Calculated properties

beta-zinc tetraborate | r2SCAN meta-GGA | rms vibrational amplitude of Zn in the a direction at 298 K: 0.067 Å | u_rms(Zn) along b at 298 K: 0.069 Å | √⟨u_c²⟩ of Zn at 298 K: 0.061 Å | rms vibrational amplitude of B in the a direction at 298 K: 0.057 Å | u_rms(B) along b at 298 K: 0.057 Å | √⟨u_c²⟩ of B at 298 K: 0.057 Å